Calculated properties

- α-cristobalite SiO2(101) surface with 2.4 OSi(CH3)3 and 2.4 OH groups per nm², surface Si atom (bonded to O and 2 C, and to O of the adsorbate; 1.3 Å below the adsorbate-free surface's top heavy atom) beside reacted MeCHO (turned into C3H7O (with CH3 from the slab, on Si)), 0.61 nm⁻² coverage: r2SCAN on r2SCAN+rVV10 geometries (remark: one of several forms of this termination; other products may be lower) initial-state Bader charge of Si (no core hole) 3.01 e, q_Bader(Si) with the core hole (hole charge included) 2.60 e
- Si(100)-(2×1):F with F–Si–Si–F dimers, surface Si atom (bonded to 3 Si, and to Cl of the adsorbate; 1.5 Å below the adsorbate-free surface's top heavy atom) beside reacted ZrCl4 (split into Cl3FZr (with F from the slab, on F) and Cl (on Si)), 0.85 nm⁻² coverage: r2SCAN on r2SCAN+rVV10 geometries (remark: other products may be lower) initial-state Bader charge of Si (no core hole) 0.77 e, q_Bader(Si) with the core hole (hole charge included) -0.49 e